DFT results

hybrid DFT (HSE06) run on monoclinic hafnium(IV) oxide, Ni replacing Hf, charge 0, spin 1, about C1 symmetry, nucleus: Ni with 6 O at 1.86 to 2.18 Å, part of the defect and with the most spin (remark: not checked against measurements; the ground state is unsure) finished: nuclear quadrupole coupling constant e²qQ/h of ⁶¹Ni = -32.5 MHz, ηQ = 0.24
scalar-relativistic Hartree-Fock run on an isolated pair of neutral K and Cu atoms, lowest electronic state found, head-on collision, by centre-of-mass energy (remark: not checked against measurements) finished: r_min at 3 eV = 1.909 Å, r_min at 10 eV = 1.516 Å, r_min at 30 eV = 1.224 Å, r_min at 100 eV = 0.931 Å, r_min at 300 eV = 0.705 Å, r_min at 1000 eV = 0.508 Å
B2GP-PLYP-D3(BJ)//ωB97X-D3(BJ) run on ionizing electron–Ir(NH₂)₃ collision producing Ir(NH₂)₂ + NH₂⁺ + 2e in the gas phase (remark: not checked against measurements; includes a large, rough spin-orbit shift) finished: reaction threshold energy from thermochemistry at 0 K = 14.57 eV
harmonic transition-state theory on optB88-vdW//rev-vdW-DF2 run on the reaction CF2* → CF* + F* on Ru(0001) (remark: the same calculation in rev-vdW-DF2 missed its lab check on barriers) finished: log10 kf(200 °C) in s⁻¹ = 12.1, log10 kf(300 °C) in s⁻¹ = 12.2, log10 kf(400 °C) in s⁻¹ = 12.3, base-10 logarithm of the per-site reverse rate constant in s⁻¹ at 300 °C and unit coverages = 0.5
r²SCAN+rVV10 run on SiN:H (amorphous, H content 20 at.%, model Si₄₄N₆₂H₂₆), reaction Si-H + CH3OH → Si-OCH3 + H2 of one molecule with one Si-H bond, at one 1.48 Å bond picked as typical, with the attacked Si bonded to 1 H and 3 N, and the leaving H to 1 Si, in the product (remark: the glass is a bond-switching model) finished: distance of the molecule's oxygen atom from the attacked silicon atom = 1.66 Å
PBEsol ΔSCF on r²SCAN+rVV10 geometries run on clean Mo(110), C atom (in CH3O; bonded to 3 H and O) of reacted Si(nPr)(OMe)3 (split into C5H13O2Si (on Mo) and CH3O (on Mo)), coverage 0.65 per nm² (remark: its lab check passed, but had no case like this; other products may be lower) finished: Fermi-referenced C 1s XPS binding energy calibrated to a single measured peak = 286.06 eV
ωB97X-D3(BJ) run on the gas-phase abstraction Si2H6 + H → SiH3SiH2 + H2 finished: Si–H interatomic distance for the bond that reacts in the first reactant = 1.49 Å, Si-H Mayer BO (reacting bond, reactant 1) = 0.95, first-reactant Hirshfeld net charge on the reacting Si = 0.20 e
HSE06 on r²SCAN geometries run on indium monophosphide (P6₃mc), (0001) extrinsic stacking fault, repeated every 51 Å (remark: a shift away from the gap comes only from the repetition) finished: theoretical narrowing of the energy gap Eg = 0.020 eV, VBM shift relative to the perfect crystal = -0.005 eV, conduction band offset relative to the perfect crystal (positive upward) = -0.025 eV
r²SCAN on HSE06 geometries run on sapphire (aluminum(III) oxide), Zr replacing Al, charge -1, spin 1, about C3 symmetry finished: combined contribution of all aluminum atoms to the net spin magnetisation = 0.10 electrons, combined contribution of all oxygen atoms to the net spin magnetisation = 0.58 electrons, combined contribution of all zirconium atoms to the net spin magnetisation = 1.32 electrons
DFT (r2SCAN) run on hydrogen at an interstitial site near the interface of nitrided SiO₂ with the polar basal faces of 4H-SiC, 3.5 Å into the amorphous SiO2 from interface 1, the Si face, (0001), of 4H-SiC against nitrided SiO2, bonded to 1 C at charge +1, bonded to 1 Si at charge -1 (remark: one site in one model; one charge is only metastable; its depth differs with its charge; the same calculation in HSE06 missed its lab check) finished: thermodynamic transition level ε(+1/0) relative to the 4H-SiC valence band maximum = 4.05 eV
ωB97M-V//ωB97X-D3(BJ) run on gas-phase dissociative electron attachment e⁻ + SeMe2 → SeMe⁻ + CH3 (remark: not checked against measurements) finished: reaction threshold energy from thermochemistry at 0 K = 0.94 eV
harmonic transition-state theory on optB88-vdW//rev-vdW-DF2 run on the reaction SiH3CH3* → CH3* + SiH3* on Ni-terminated δ-Ni2Si(100) (axes b < a < c) (remark: the same calculation in rev-vdW-DF2 missed its lab check on barriers; it probably has a faster way to split; an earlier saddle may be higher) finished: log10 kf(200 °C) in s⁻¹ = 2.5, log10 kf(300 °C) in s⁻¹ = 4.3, log10 kf(400 °C) in s⁻¹ = 5.5, base-10 logarithm of the per-site reverse rate constant in s⁻¹ at 300 °C and unit coverages = 5.9, log10 of the probability of reaction per surface impingement from the gas at 300 °C = 0.0
r²SCAN+rVV10 run on isolated Ru atom on 2×1-reconstructed Ge(100) with each dimer atom capped by one H, including any reaction with the surface (remark: this method missed its lab check; it reacts with the surface, and a lower structure may well be missing) finished: adatom adsorption energy vs. free atom, sign chosen so that positive means bound = 4.10 eV
r²SCAN + SOC + Boltzmann transport with a constant relaxation time run on CoPtO2 (R-3m), r2SCAN structure (remark: the same calculation in r2SCAN missed its lab check on Hall coefficients for a constant mean free path; the mean Hall coefficient's sign depends on the scattering that is assumed; may not be converged; so anisotropic that a polycrystal's value can lie far from the mean; numerically unsure, as it hardly conducts in one direction) finished: ordinary Hall coefficient for B ∥ a and ωcτ ≪ 1 at 295 K (RH < 0 for electrons) = -0.468 ×10⁻¹⁰ m³/C, ordinary weak-field Hall coefficient at 295 K with the field along the c axis (negative for electron-like carriers) = -2.19 ×10⁻¹⁰ m³/C, orientation-averaged normal Hall coefficient at 295 K (low field, negative for n-type conduction) = -1.04 ×10⁻¹⁰ m³/C
LAK + Landauer transport run on CsCl-structure RuAl(110) / 11-plane N-terminated rock-salt TiN(111) / CsCl-structure RuAl(110), listed from the bottom up, matched at 6:10:6 surface cells, strained by up to 1.6%, each crystal's close-packed rows turned from the last one's by 19° then 19° (remark: the same calculation in r2SCAN missed its lab check on sharp joins of pure metals; an idealized interface) finished: specific resistance (resistance × area) = 2.64 fΩ m², mean electron reflection probability = 78.3 %, Landauer conductance per unit cross-sectional area = 0.2962 ×10¹⁵ S/m²
r²SCAN+rVV10 run on cluster of 2 Au atoms on a 1L h-BN sheet, lowest heaped or upright form finished: minimum Au–Au distance within the cluster = 2.47 Å, nearest-neighbour distance to surface N = 2.23 Å, cluster charge by Bader (QTAIM) partitioning = -0.12 e, net spin magnetisation of the cluster by Hirshfeld partitioning = 0.0 μ_B, cluster adhesion energy referenced to the unrelaxed gas-phase cluster in its supported shape (positive means bound) = 1.13 eV
LAK on r²SCAN geometries run on low-density amorphous structure of InGaZnO₄ at 5.53 grams per cubic centimetre, O atom (bonded to 2 In and 2 Zn; 3.66 Å from the defect) at interstitial H (charge -1; as a hydroxyl; nearest metals In at 2.6 Å, In at 2.7 Å, In at 2.9 Å, Ga at 3.1 Å and In at 3.3 Å) (remark: such values missed their lab check; a learned potential made the glass; metals trap two of the electrons, and in HSE06 such forms are almost never as stable as charge +1) finished: ¹⁷O QCC (C_Q) = 3.22 MHz
DFT (r2SCAN) run on cubic Y2O3 (Ia-3), interstitial N (remark: this charge state isn't settled) finished: Bader charge on N for defect charge state q = +1 = -0.26 e
optB88-vdW//rev-vdW-DF2 run on surface dissociation step HCO* + * → CO* + H* on N/Ti-terminated TiN(100) (remark: the same calculation in rev-vdW-DF2 missed its lab check) finished: forward barrier Ea,fwd, referenced to the adsorbed reactant = 0.51 eV
r²SCAN on r²SCAN+rVV10 geometries run on dehydrated amorphous SiO₂ surface exposing strained silicon atoms and bearing 1.4 free OH groups per square nanometer, surface O atom (bonded to H and Si; donating an H bond to S; 1.3 Å below the adsorbate-free surface's top heavy atom) beside reacted EtSH (split into C2H5S (on Si) and H (on O)), coverage 0.69 per nm² (remark: one small patch, and a learned potential made the glass; the surface is metastable, as it has a lower form; other products may be lower) finished: Bader charge on O in the ground state = -1.53 e, Bader atomic charge q(O) in the core-hole final state, hole charge counted = -0.89 e
hybrid DFT (HSE06) run on substitutional nitrogen impurity (N_O) in amorphous In-Ga-Zn-O of composition In:Ga:Zn = 1:4:1, at an O site originally bonded to Ga at 1.82 Å, Ga at 1.83 Å, Zn at 2.02 Å (remark: a learned potential made the glass; not checked against measurements, and a related check on crystals missed; a single hole may be bound too weakly; one site in one model; includes a lasting rearrangement of the glass) finished: (+/0) charge transition level below the CBM = 1.28 eV, (+/0) charge transition level above the VBM = 1.71 eV
ωB97M-V//ωB97X-D3(BJ) run on gaseous Co(SiH3)(CO)3, name: tricarbonyl(silyl)cobalt finished: cobalt 3d content of the orbital vacated by vertical electron removal = 71 %, carbon 2p content of the orbital vacated by vertical electron removal = 10 %, oxygen 2p content of the orbital vacated by vertical electron removal = 8 %, RMS radius of the orbital vacated by vertical ionization = 1.4 Å
ωB97M-V//ωB97X-D3(BJ) run on the gas-phase dissociative ionization e⁻ + HfCl3(OiPr) → HfCl2(OiPr)⁺ + Cl + 2 e⁻ (remark: not checked against measurements) finished: reaction threshold energy from thermochemistry at 0 K = 12.28 eV
PBEsol + Boltzmann transport with a constant mean free path run on molybdenum hemicarbide (Pbcn), r2SCAN structure, axes a < c < b (remark: the same calculation in r2SCAN missed its lab check) finished: ordinary Hall coefficient for B ∥ a and ωcτ ≪ 1 at 295 K (RH < 0 for electrons) = -2.95 ×10⁻¹⁰ m³/C, weak-field ordinary Hall coefficient at 295 K with the magnetic field along the b axis = 1.15 ×10⁻¹⁰ m³/C, ordinary weak-field Hall coefficient at 295 K with the field along the c axis (negative for electron-like carriers) = -1.34 ×10⁻¹⁰ m³/C, orientation-averaged normal Hall coefficient at 295 K (low field, negative for n-type conduction) = -1.05 ×10⁻¹⁰ m³/C